First-principles data

At the r2SCAN level, Na₂Pd₂PaS₄ [C2/m] shows a cell volume per atom of 20.5 Å³/atom.
According to r2SCAN, BaSc₄Zn₅ [P4/mmm] has a cell volume per atom of 20.6 Å³/atom.
At the r2SCAN level, La₂CuIn₂ [C2/m] shows a cell volume per atom of 27.6 Å³/atom.
According to r2SCAN, Y₂IrGa [P2₁/m] has a cell volume per atom of 22.5 Å³/atom.
At the r2SCAN level, Cu₂RhTeO₆ [P1̄] shows a cell volume per atom of 12.3 Å³/atom.
According to r²SCAN+rVV10, Cs₂PaCl₂F₄ [C2/m] has a cell volume per atom of 25.5 Å³/atom.
According to r²SCAN+rVV10, Sr2Sc2Bi2S [I4/mmm] has a cell volume per atom of 29.2 Å³/atom.
At the r²SCAN+rVV10 level, InUI₆ [C2/m] shows a cell volume per atom of 41.7 Å³/atom.